Simulation summary

L12 TiPt₃ [No. 221], Fe dopant on a Ti site (Fe_Ti), on 1 of 8 sublattice sites
functional: GGA-PBEsol
remark: doubtful
ΔE_sub: 2.36 eV

orthorhombic Sc₆NiZn₅(010) surface [No. 65], 20.8 Å thick layer
functional: HISS
remark: doubtful: it includes the strain energy of another functional's geometry
γ_surf: 1.52 J m⁻²